Simulation summary

Task: estimate the BEEF-vdW on rescaled rev-vdW-DF2 geometries result for inward migration of nitrogen at the stepped (211) surface of iridium (1.4 N/nm², most stable site at depth ≤ 2.15 Å → most stable site at 2.15–4.3 Å depth).
Answer: overall classical barrier height (ZPE excluded) 2.68 eV